Crystal; Symmetry; System; Functional; Remark; Result
YCoGa2; Cmcm; -; DFT (r2SCAN); -; enthalpy of formation -0.51 eV/atom
RbZn(SO4)Cl; P21/c; -; Boltzmann equation in r2SCAN; -; mean relative phonon linewidth at 300 K (BTE, r2SCAN) 27.36 %
perovskite Ti3AlC(310) surface; -; -; DFT (r2SCAN); -; surface formation energy 2.51 J m-2
AgMg2InS4(110) surface; Pmn21; -; r2SCAN+rVV10; -; ionisation energy 6.15 eV
TaMo4(103) surface; I4/mmm; -; DFT (r2SCAN); -; surface formation energy 3.38 J m-2
CaLaPt2; Amm2; -; DFT (r2SCAN); -; enthalpy of formation -1.16 eV/atom
Tl3F5; Pnma; -; r2SCAN0, of the electrons alone, at long wavelengths; -; "optical birefringence 0.015; optical refractive index 1.723"
magnesium gallium sulfide; R-3m; bands: hse06, direction: fastest, kelvin: 300, field: 100, length: 50, height: 0.25; ensemble Monte Carlo (on r2SCAN's valleys corrected by HSE06, with an input set by hand); with an input chosen by hand; electron mobility parallel to the electric field (Monte Carlo) 360 cm2/V·s